Task: estimate the r2SCAN result for orthorhombic Al3P2As [No. 44].
Answer: direction-averaged hole mass m_h (harmonic mean) 0.368 m_e, VRH shear modulus G 49.88 GPa, Young's modulus E in the Hill approximation 125.4 GPa, polycrystalline Poisson's ratio ν (Hill average) 0.257 and H_V (empirical estimate) 7.532 GPa

Task: estimate the MS-B86bl result for CaCd2ZnTe4 [I-4].
Answer: direction-averaged hole mass m_h (harmonic mean) 0.400 m_e

Q: What does r2SCAN+D3(BJ) give for CaLaAsSe [R3m]?
A: The direction-averaged hole mass m_h (harmonic mean) is 0.676 m_e.

Q: What does LDA give for monoclinic Pb3ZnSTe2Se [No. 6]?
A: The direction-averaged hole mass m_h (harmonic mean) is 0.184 m_e and the energy relative to the composition-weighted average of Pb3ZnSTe3 and Pb3ZnSSe3 in their Amm2 forms is 13.20 meV per atom.